r²SCAN run on Tl2HSBr (space group P4mm), fixed Tl2HSI cell (remark: without LO-TO splitting) finished: highest-frequency Γ mode without LO–TO splitting = 2653 cm⁻¹
LDA run on Si2CGe (space group P6_3mc) finished: lowest optical-branch frequency at the BZ center (negative for an imaginary mode) = 71.46 cm⁻¹
HSE run on In3AuBa2 (space group Cm), under biaxial strain of -3% in the (001) plane finished: theoretical bandgap = 0.00 eV
r²SCAN run on Ga7P3N2Sb2 (space group R3m) finished: volumetric mass density = 5.108 g/cc, average nearest-neighbor distance ⟨dNN⟩ = 2.247 Å, lattice parameter a = 3.815 Å, cell parameter along the c axis = 65.96 Å, average distance from the N site to its 4 nearest neighbors = 2.175 Å
r²SCAN run on cubic perovskite cesium magnesium chloride (space group Pm-3m), under an applied pressure of 4 GPa finished: lowest optical-branch frequency at the BZ center (negative for an imaginary mode) = 100.5 cm⁻¹, orientationally averaged electronic relative permittivity εr,∞ = 2.990, directionally averaged long-wavelength refractive index = 1.729, birefringence Δn (ne − no) = 0.000
PET-OMat-S (machine-learned potential) run on Nb3MoC2N2 (space group P4/mmm) finished: G_Hill = 127.2 GPa, VRH Young's modulus = 334.6 GPa, C11 = 602.4 GPa, C12 = 163.6 GPa, C13 = 149.0 GPa, C33 = 584.6 GPa
r²SCAN run on ordered Mg0.5Zn0.5Se (space group R3m), under an applied pressure of 1.5 GPa finished: atomic volume = 23.8 Å³ per atom
PBEsol+D3 run on Cu2HgSiSTe2Se (space group Cm) (remark: doubtful: it includes the strain energy of another functional's geometry) finished: E_form = -0.18 eV per atom
HSE run on Al2Cr (space group P6/mmm) finished: atomic volume = 13.4 Å³ per atom
r2SCAN+rVV10 run on GeSc2STe3 (space group R3m), -1% biaxial strain in the (0001) plane finished: lattice parameter a = 3.895 Å, cell parameter along the c axis = 41.20 Å, volumetric mass density = 5.314 g/cc, average nearest-neighbor distance ⟨dNN⟩ = 2.748 Å, d_min(Sc–first shell) = 2.706 Å, maximum distance from Sc to its first-shell neighbors = 2.840 Å
r²SCAN run on Lu2LiO3H (space group Immm) finished: lowest optical-branch frequency at the BZ center (negative for an imaginary mode) = 76.59 cm⁻¹
PET-OMat-S (machine-learned potential) run on PdNiSi (space group P4/nmm) finished: E_form = -0.66 eV per atom
r²SCAN run on K2TeBr4I2 (space group I4/m), +1.5% biaxial strain in the (001) plane finished: strain energy Es = 0.678 meV atom⁻¹, average in-plane stress (tensile positive) = 0.183 GPa
TASK run on Pd6TaSb (space group P4/mmm) finished: mean density of states in a window of roughly ±0.2 eV centred on EF = 0.409 states/eV per atom
LDA run on D03-ordered triiron aluminide, under biaxial strain of +3.6% in the (111) plane finished: total magnetic moment per atom = 1.59 μB per atom; vs experiment: unstrained Fe3Al (Fm-3m): saturation moment per atom = 1.3 μB
HSE run on InGaNAs (space group Pmn21) finished: atomic volume = 18.7 Å³ per atom
LDA run on CuAg (space group P6_3/mmc), fixed SnCu cell (remark: without LO-TO splitting) finished: highest-frequency Γ mode without LO–TO splitting = 217 cm⁻¹
mBJ run on CdAg2GeS2Se2 (space group Fmm2) (remark: doubtful) finished: directionally averaged hole effective mass (harmonic mean) = 0.930 m_e
r²SCAN run on scandium monoselenide (space group P-6m2) finished: phonon contribution to the basal-plane electrical resistivity at 300 K = 72.35 μΩ cm, phonon-limited resistivity along the c axis at 300 K = 100.4 μΩ cm, electron-phonon coupling constant λ = 0.896, 300 K electron mean free path = 1.617 nm
HSE run on BiAgSr (space group Cmc2_1) finished: theoretical bandgap = 0.00 eV
GGA-PBEsol run on InV3 (space group Pm-3n) (remark: without LO-TO splitting) finished: highest-frequency Γ mode without LO–TO splitting = 252 cm⁻¹
GGA-PBEsol run on In4AlP5 (space group I-4m2) (remark: doubtful) finished: static dielectric constant = 13.3
r2SCAN+rVV10+SOC run on Bi3YSe4F4 (space group P3m1) finished: atomic volume = 21.8 Å³ per atom
M11 run on LiNaCs2Se2 (space group P-4m2) finished: theoretical Eg^dir = 7.451 eV